Computed values

We ran PBEsol on In2GaSb3 (P-3m1) and found that its volume per atom is 26.0 Å³/atom.

When CrGeSeTe (R3m) is calculated with MACE-MPA-0 (machine-learned potential), the elastic constant C44 is 7.61 GPa, the Poisson's ratio (Hill) is 0.369, the aggregate compressional wave velocity VP is 3.330 km s⁻¹, the polycrystalline transverse sound velocity is 1.519 km s⁻¹ and the Debye temperature (elastic) is 178.0 K.